DFT results

compound	space group	theory	mean atomic volume [Å³ per atom]
CuHgSiPS2	P2_1, no. 4	HSE06 hybrid DFT	20.1